DFT results

[LAK] C16 Al2Cu: electronic density of states near the Fermi level (within about 0.4 eV) = 0.318 states/eV per atom
[r²SCAN] MgPt4Zn2Ge in P4/mmm, Ni substituting for Zn (next to 4 Ge and 8 Pt), 12.5% Ni: electronic density of states near the Fermi level (within about 0.4 eV) = 0.263 states/eV per atom
[GGA-PBEsol] Ca2NbN3 in C2/c: calculated smallest direct gap = 1.447 eV
[MACE-MPA-0 (machine-learned potential)] hexagonal Al1 N1 Ta1 Ti1 in P-6m2 (remark: without LO-TO splitting): top zone-centre optical mode = 505 cm⁻¹